tetragonal ordered Ta0.5Nb0.5Cr2 (I-4m2)
functional: AM05
remark: doubtful: it includes the strain energy of another functional's geometry
energy of mixing from TaCr2 and NbCr2 in the Fd-3m structure: 0.260 meV/atom